Ge(111) surface with each topmost Ge atom bonded to one F atom, etch step (*Ge)2GeF2 + H2O(g) → (*Ge)GeF2(OH) + *GeH (H2O breaking the Ge-Ge back bond; once the site has reacted with 1 F2), A_cell = 1.25 nm² by r2SCAN+rVV10 (remark: an adsorbed atom starts beneath the surface; its k-points omit Γ, so the gap may be too wide) -> calculated HOMO–LUMO gap of the thin slab before the step, including surface states 1.49 eV, calculated energy gap Eg of the thin slab with its surface states at the transition state 1.41 eV, calculated band gap of the thin slab with adsorbed products, including surface states 1.48 eV
α-cristobalite SiO2(101) with 4.9 single silanols per nm², reaction O-H* + SiHMe(OEt)2 → O-SiHMe(OEt)* + EtOH (first ligand exchange), 1.63 nm² cell by r2SCAN+rVV10 -> calculated HOMO–LUMO gap of the thin slab before reaction (including surface states) 6.71 eV, calculated band gap Eg of the thin slab with surface states at the transition-state geometry 5.75 eV, calculated thin-slab band gap including surface states after the reaction and removal of any gaseous product 6.04 eV